When rhombohedral Fe<sub>6</sub>Ge<sub>4</sub>Zr (0001) (space group R-3m) (d<sub>slab</sub> = 6.6 Å) is calculated with r²SCAN+rVV10 (remark: not the ground state), the maximum site-projected spin moment is 2.956 Bohr magnetons.